Calculated properties

r2SCAN+rVV10 predicts that a cluster of 6 Nb atoms on the clean β-Si₃N₄(0001) surface (no chemical reaction with the support) (remark: this method missed its lab check; an atom lies within the surface; the surface is metastable, as it has a lower form; the flat form isn't level) has an E_upright/heaped − E_flat of -0.04 eV.

r2SCAN+rVV10 predicts that a 2-atom In cluster on TiN(111), with a full layer of NH in the places of the next N (unreacted with the surface) (remark: this method missed its lab check; the heaped form may be barely stable, or a saddle; an idealized termination) has an E_upright/heaped − E_flat of 0.91 eV.

r2SCAN+rVV10 gives a 4-atom Au cluster on hydroxylated monoclinic HfO2(-111), with 2.3 terminal OH and 2.3 bridging OH per nm² (unreacted with the surface) (remark: this method missed its lab check) an E_upright/heaped − E_flat of 0.56 eV.